First-principles data

| Formula | Symmetry | Case | Functional | Remark | Result |
|---|---|---|---|---|---|
| the reaction SiH3Cl* → SiH3* + Cl* on Co/Si-terminated CoSi(100) precovered with 1.3 iPr-amd per nm² | - | 1.56 nm² cell, iPr-amd: N,N'-diisopropylacetamidinate | optB88-vdW//rev-vdW-DF2 | the same calculation in rev-vdW-DF2 missed its lab check on clean surfaces' barriers; it may split as it lands; the barrier may be too high, as the path starts above the reactants' lowest state | Ea from the adsorbed reactant 0.63 eV |
| diamond cubic Si | Fd-3m | Ga on Si's site next to Pt on Si's site, in its lowest form at each charge | DD-r2SCAN | the spin is unsure | (0/-) acceptor level above the valence band 0.78 eV; pressure coefficient of the energy separation from the VBM up to the (0/-1) level -5 meV/GPa; d[EC − ε(0/-1)]/dP -12 meV/GPa |
| interfacial Ni at coincident Cu(001)/TiN(001) | - | 1 solute per 0.83 nm², 13:9 surface unit cell match, twist angle 33.7°, TiN strain 1.5% and 1.5% | RPBE | the same calculation in r2SCAN missed its lab check; an idealized interface, with no sites tried inside the TiN | Rice-Wang strengthening energy per solute atom (positive = strengthening, negative = embrittling), solute remaining on the Cu surface 0.58 eV |
| fluorosilicate glass (SiOF) with 7 atomic percent fluorine (model composition Si36F8O68) | - | reaction Si-O + HBr → Si-Br + H-O of one molecule with one Si-O bond, typical-bond average, N = 3 | r2SCAN on r2SCAN+rVV10 geometries | the same calculation in r2SCAN+rVV10 missed its lab check on reaction energies; the glass is a bond-switching model; at some sites the attacked bond doesn't fully break | reaction energy relative to the gas-phase molecule and the pristine glass (negative = exothermic) 1.45 eV |
| gaseous SbCl3(thf) | - | name: trichloro(tetrahydrofuran)antimony | G0W0@ωB97X-D3(BJ)//ωB97X-D3(BJ) | not checked against measurements | electron binding energy of occupied level 20, numbered downward from the highest with degenerate levels taken together 20.5 eV; electron binding energy of occupied level 21, numbered downward from the highest with degenerate levels taken together 24.3 eV; electron binding energy of occupied level 22, numbered downward from the highest with degenerate levels taken together 24.4 eV; electron binding energy of occupied level 23, numbered downward from the highest with degenerate levels taken together 25.2 eV; electron binding energy of occupied level 24, numbered downward from the highest with degenerate levels taken together 25.5 eV; electron binding energy of occupied level 25, numbered downward from the highest with degenerate levels taken together 32.4 eV |
| Pd at the Σ13 (510)[001] symmetric tilt grain boundary in fcc Cu | - | Cu substitutional site, 3.5 Å off the boundary plane, 1 solute/0.98 nm² | r²SCAN | this method missed its lab check | E_seg relative to a substitutional site in bulk Cu (negative if bound) 0.00 eV |
| reaction [Hg(HSO4)(H2O)5]⁺(aq) ⇌ [Hg(SO4)(H2O)5](aq) + H⁺(aq) | - | ligand, in any protonation state: sulfate | ωB97M-V/C-PCM//B3LYP-D4 with no outer waters and a literature proton hydration energy | the same calculation in ωB97M-V/SMD missed its lab check | −log₁₀ Ka (T = 25 °C) -4.9 |
| gas-phase reaction InH2(CF3) → InH + CHF3 | - | - | PBE0-D3(BJ) | not checked against measurements | single-step entropy of activation, ΔS‡, at 298 K and 1 bar 11 J/(mol K) |
| ferroelectric LN | R3c, No. 161 | substitutional Na on the Nb site | DD-RSH-CAM | a charge may not be stable | (3+/2+) triple donor level above the valence band 2.31 eV; (3+/2+) triple donor level below the conduction band 3.88 eV; (2+/+) double donor level above the valence band 2.41 eV; (2+/+) double donor level below the conduction band 3.78 eV; (+/0) donor level above the valence band 2.52 eV; (+/0) donor level below the conduction band 3.67 eV |
| TiN (titanium mononitride) | Fm-3m, No. 225 | ordered S-for-N substitution (1 per 8 N sites), neutral Ti8N7S cell of symmetry Fm-3m, in tension along [100], other stresses relaxed | r²SCAN | - | true tensile stress σ at ε = 1% 4.88 GPa; true tensile stress σ at ε = 2.5% 11.2 GPa; true tensile stress σ at ε = 5% 19.5 GPa; true tensile stress σ at ε = 7.5% 25.3 GPa; true tensile stress σ at ε = 10% 28.3 GPa; true tensile stress σ at ε = 12.5% 29.2 GPa |
| reaction Ni(CH2CHCH2)(Cp)* → Ni(CH2CHCH)(Cp)* + H* on Ni/Si-terminated NiSi(111) precovered with 2.6 H per nm² | - | 1.16 nm² surface supercell | rev-vdW-DF2 | this method missed its lab check on clean surfaces' barriers; the surface itself rearranges; the layer rearranges into a higher form than its reference, and a lower one may exist | ETS − E(gas-phase reactant) -0.10 eV; coverage-induced shift of the transition-state energy from its clean-surface value, both relative to the gas phase 0.58 eV |
| transfer of one hydrogen atom from adsorbed Mo(NH)I3 to the Mo/N-terminated β-Mo2N(001) surface to leave adsorbed MoNI3 | - | - | harmonic transition-state theory on r2SCAN+rVV10//rev-vdW-DF2 | the same calculation in rev-vdW-DF2 missed its lab check on barriers; the program warned about an electronic state; further bonds break past the saddle | log10 kf(200 °C) in s⁻¹ 3.5; log10 kf(300 °C) in s⁻¹ 5.2; log10 kf(400 °C) in s⁻¹ 6.4; log10 of the site-normalized backward rate constant in s⁻¹ at unit coverages, 300 °C 1.7 |
| atomic N adsorbed on fluorinated α-Al2O3(1-102), with 8.2 terminal F and 8.2 bridging F per nm² | - | 0.82 adsorbates per nm² | r2SCAN+rVV10 | not checked against measurements; the surface is metastable, as it has a lower form | ΔE_ads (negative means binding) -0.09 eV; adsorption energy using one-half the total energy of free N2 as the zero 4.71 eV |
| Al(N(CH3)2)2(dmap) adsorbed on Al/Cu-terminated η2-CuAl(001) (axes b < c < a) | - | dmap: 1-dimethylamino-2-propoxide | r2SCAN+rVV10//rev-vdW-DF2 | the same calculation in rev-vdW-DF2 missed its lab check | binding energy to the surface (negative if bound) -3.73 eV; ΔE_form, energy zero set by solid Al and CH4, H2O, NH3 and H2 gases 3.55 eV |
| gaseous Al(OSi(OH)(OSiH3)2)(CH3)2 | - | - | ωB97X-D3(BJ) | - | μ 2.28 D |
| amorphous oxide of In and Ga in the atomic ratio 1:5 | - | Ga atom (neighbours O at 1.82, 1.91, 1.91, 1.95 and 1.96 Å; nearest metal Ga at 2.87 Å), pristine, quenched model 5 | r2SCAN ΔSCF | not checked against measurements; a learned potential made the glass | Ga 2p core-level shift (CLS) from the mean Ga binding energy in the pristine film -0.40 eV |
| amorphous multicomponent oxide with In, Ga and Zn cations in a mole ratio of 1:4:1 | - | Ga atom (bonded to 4 O; 3.39 Å from the defect) at an O vacancy holding one H (charge -1; as H on metal; the missing O was bonded to 1 In and 2 Ga; nearest metals Ga at 1.8 Å, Ga at 2.0 Å, In at 2.5 Å, Zn at 3.3 Å and Ga at 3.4 Å) | r²SCAN | such values missed their lab check; a learned potential made the glass; it may ionize in a larger cell; metals trap two of the electrons, and in HSE06 such forms are almost never as stable as charge +1 | C_Q (e²qQ/h) of ⁷¹Ga 27.2 MHz; EFG tensor asymmetry 0.56 |
| amorphous Ga-Zn oxide (Ga:Zn = 1:2) | - | H atom (neighbours Zn at 1.70 Å (which has 3 O), Zn at 1.73 Å (2 O); nearest O at 2.75 and 2.79 Å) at an O vacancy holding two H (charge 0; as two H on metals; the missing O was bonded to 4 Zn; nearest metals Zn at 1.6 Å, Zn at 1.8 Å, Zn at 2.3 Å, Zn at 2.6 Å and Zn at 3.4 Å) | LAK on r2SCAN geometries | such values missed their lab check, which had only other elements; a learned potential made the glass | ²H quadrupole coupling constant C_Q 0.056 MHz; EFG tensor asymmetry 0.42 |
| amorphous oxide of Ga and Zn in the atomic ratio 1:5 | - | O atom (bonded to 4 Zn; 3.52 Å from the defect) at an O vacancy holding one H (charge -1; as H on metal; the missing O was bonded to 4 Zn; nearest metals Zn at 1.6 Å, Zn at 1.8 Å, Zn at 1.8 Å, Zn at 2.5 Å and Zn at 3.4 Å) | r²SCAN | not checked against measurements; a learned potential made the glass; metals trap two of the electrons, and in HSE06 such forms are almost never as stable as charge +1; without the cell's charged background, about 0.2 eV higher per unit of positive charge; with the core hole its sign may differ | initial-state chemical shift of the O 1s binding energy from its mean in the defect-free film 0.14 eV; O 1s binding energy shift in the initial-state approximation, relative to the same atom without the defect 0.00 eV |
| fluorinated m-HfO2(001), 7.6 F nm⁻² in bridging sites | - | recoil ejection of Hf from the surface, kick 50° from the outward normal at a random open azimuth to the Hf atom, which has 4 Hf-O and 2 Hf-F bonds to the surface and lies 1.13 Å below the highest atom, 1.06 nm² cell at 0 K | r2SCAN molecular dynamics | not checked against measurements; may be off, as the trajectory didn't conserve energy well; it probably has to squeeze past another atom; a weaker kick sends it skimming sideways, and might free it in the end | recoil energy threshold for removal of Hf as HfO2 34.6 eV |
| p(2×2)-O/Ir(111) (0.25 ML, fcc hollow) | - | N atom (in C4H11NSi; bonded to 2 C and Si, and to Ir of the surface) of reacted SiH3(NEt2) (split into C4H11NSi (on Ir and O), OH (with O from the slab, with no bond to the surface) and H (on Ir)), adsorbate coverage of 0.98 per nm² | r2SCAN on r2SCAN+rVV10 geometries | other products may be lower | N Bader charge (ground state) -1.32 e; q_Bader(N) with the core hole (hole charge included) -1.25 e; ΔN_Bader of the adsorbate (core-hole state minus ground state, overestimates charge transfer) 0.67 |
| amorphous SiO2 surface model (OH coverage = 4.1 nm⁻²) | - | loss peak (mostly the O-H stretch of hydrogen-bonded OH bonded to Ru and Si) in the infrared difference spectrum (after less before, reacting groups only, field normal to the surface, 20 cm-1 line width) of the step O-H* + O-Ru(EtCp)* → (O)2Ru* + EtCpH (earlier: Ru(EtCp)(dmpd) binds at O-H and loses dmpd as Hdmpd; dmpd = 2,4-dimethylpentadienyl), 1.5 nm² supercell | r2SCAN+rVV10 | not checked against measurements; one small patch, and a learned potential made the glass; the product may have lower forms | IR intensity loss per cell (equivalent single line of the same peak height) 61 km/mol |
| bare C54-TiSi2(001) | - | O atom (bonded to C; one of 2 alike) of intact adsorbed dicobalt hexacarbonyl tert-butylacetylene, coverage 0.64 per nm² | PBEsol ΔSCF on r2SCAN+rVV10 geometries | not checked against measurements; the thin slab distorts; the surface is metastable, as it has a lower form; partly dissociated, with a bond stretched by over 18%; a charge-transfer final state, so the main line may lie higher | ΔEB(O 1s) + Φ(adsorbate-free surface), relative to gaseous Co2(CO)6(HC≡CtBu), O bonded to C -2.89 eV |
| ordered Mg0.125Zn0.875Se | F-43m, No. 216 | substitutional Rh on the Zn site, ordered alloy, Wyckoff position 4b, coordinated by 4 Se at an average distance of 2.47 Å | DD-RSH-CAM | - | highest stable charge state 1 e; lowest value of q among the stable charge states -1 e |